Within HSE06-D3(BJ)//r²SCAN+rVV10, the etch step (*Si)3SiCl + Cl2(g) → (*Si)2SiCl2 + *SiCl (Cl2 breaking the Si-Si back bond) on Si(111), with one H on each top Si atom (1.15 nm² cell) (remark: not checked against measurements) is found to have an adsorption energy of the reactant in the initial state, negative when bound of -0.25 eV. Within RPBE//r²SCAN+rVV10, the reaction Ta-O-H* + HfCl4 → Ta-O-HfCl3* + HCl (next cycle's ligand exchange; following O-H* + TaCl5 → O-TaCl4* + HCl and then O-TaCl4* + H2O → O-TaCl3(OH)* + HCl and then O-TaCl3(OH)* + H2O → O-TaCl2(OH)2* + HCl and then O-TaCl2(OH)2* + H2O → O-TaCl(OH)3* + HCl and then O-TaCl(OH)3* + H2O → O-Ta(OH)4* + HCl; the grafted Ta is bonded to one O and one OH of the surface) on α-cristobalite SiO₂(101) with single silanols (one OH per surface Si) at 4.9 per nm² (1.63 nm² cell) (remark: not checked against measurements) is found to have a ΔE_ads before reaction (negative if bound) of -0.77 eV, a reaction energy ΔE, separated reactants → separated products of -0.09 eV, a reaction energy ΔE, separated reactants → separated products, at the most favorable site found of -0.17 eV, a reaction energy from separated reactants to adsorbed products, before desorption of 0.13 eV and a desorption energy of the volatile product of -0.22 eV. Within ωB97M-V//r²SCAN+rVV10, the etch step (*Si)2(*SiH)GeH + HF(g) → (*Si)2GeHF + *SiH2 (HF breaking the Ge-Si dimer bond) on Si₀.₅Ge₀.₅(100)-(2×1) with its dimer atoms each bearing one H (at a site where one Ge atom starts bonded to H at 1.54, Si at 2.40, Si at 2.41, Si at 2.44 Å, 1.22 nm² cell) (remark: not checked against measurements; one random arrangement of the alloy) is found to have an adsorption energy of the reactant in the initial state, negative when bound of -0.15 eV and a reaction energy ΔE_r from the isolated reactants to the product of -0.44 eV. Within rev-vdW-DF2//r²SCAN+rVV10, the reaction C3H8(g) → CH(CH3)2* + H* (dissociative adsorption; CH(CH3)2 goes to the Si atom and H to the C atom) at an atom of a step's edge and the lower terrace's nearest (bare C and bare Si) on otherwise hydrogen-covered (0001) face of 4H-SiC with bilayer steps (2.62 nm² cell) (remark: not checked against measurements) is found to have a ΔE_ads before reaction (negative if bound) of -0.34 eV and an overall reaction energy, from the separated reactants to the product of -2.28 eV. The ligand transfer Cl* + Sn(acac)2 → acac* + SnCl(acac), which hands acac to a top Hf atom (originally bonded to 4 O and 3 Cl) on chlorinated monoclinic HfO2(-111), with 9.2 Cl per nm² (1.31 nm² cell) was studied in ωB97M-V//r²SCAN+rVV10 (remark: not checked against measurements; includes the strain of a crowded layer), where its adsorption energy of the reactant in the initial state, negative when bound equals -0.81 eV. Within rev-vdW-DF2//r²SCAN+rVV10, the reaction Si4H10(g) → Si2H5* + Si2H5* (dissociative adsorption) at two bonded surface atoms (bare Ge and bare Ge) on otherwise H-covered Ge(110) (1.36 nm² cell) (remark: not checked against measurements) is found to have a ΔE_ads before reaction (negative if bound) of -0.56 eV and an overall reaction energy, from the separated reactants to the product of -1.65 eV. Within ωB97M-V//r²SCAN+rVV10, the ligand transfer F* + Hhfac → hfac* + HF, which hands hfac to a top Al atom (originally bonded to 2 O and 2 F) on amorphous-phase Al₂O₃, θ(F) = 7.2 nm⁻² (1.11 nm² cell) (remark: not checked against measurements; one patch of a glass that a learned potential made; the surface is metastable, as it has a lower form) is found to have an adsorption energy of the reactant in the initial state, negative when bound of -1.39 eV, an overall reaction energy, separated reactants to separated products of -0.38 eV, a reaction energy from the separated reactants to the adsorbed products, before desorption of -0.63 eV, an energy to desorb the gaseous product of 0.25 eV and a reaction energy ΔE = E(separated products) − E(separated reactants), lowest-energy surface structure found of -0.66 eV. The reaction AlCl3(g) + NH2* → NH(AlCl2)* + HCl(g) (exchange with a surface group; the two bonds swap partners) at a surface Ga atom on otherwise unpassivated GaN(101̄0) surface (a neighbouring N bears H, 1.32 nm² cell) was studied in r²SCAN+rVV10 (remark: not checked against measurements), where its ΔE_ads before reaction (negative if bound) equals -3.13 eV and its reaction energy ΔE, separated reactants → separated products equals -1.35 eV. The reaction N-H* + SiMe3(NHSiMe3) → N-SiMe3* + SiMe3(NH2) (first ligand exchange) on NH₂/NH-terminated β-Si₃N₄(0001) (6.0 NH₂ nm⁻², 6.0 NH nm⁻²) (1.50 nm² cell) was studied in RPBE//r²SCAN+rVV10 (remark: not checked against measurements), where its ΔE_ads before reaction (negative if bound) equals 0.41 eV, its reaction energy ΔE, separated reactants → separated products equals 0.28 eV, its reaction energy from separated reactants to adsorbed products, before desorption equals 0.55 eV and its desorption energy of the volatile product equals -0.27 eV.